Calculated properties

Crystal	Symmetry	Case	Method	Result
KScTi2O6	Imm2	on the lattice of KScHf2O6	HSE06	theoretical band gap Eg 3.66 eV
tetragonal CoPt4	I4/m	-	PBEsol	electronic DOS in a window of about ±0.4 eV centered on the Fermi energy 1.323 states/eV per atom; spin polarization ratio near the Fermi energy -24.94 %; maximum site-projected spin moment 1.976 μB
Co7Al	Fm-3m	+1.5% uniaxial strain along [001]	PBEsol	magnetization M 1.21 μB per atom
orthorhombic ordered Sn0.25Si0.75	Pmma	-	r2SCAN	unit-cell edge length a 3.993 Å; cell parameter along the b axis 4.047 Å; lattice constant c 11.53 Å; crystal density 3.617 g/cm3; average nearest-neighbor distance 2.430 Å; shortest Si–X distance (X in the first shell) 2.387 Å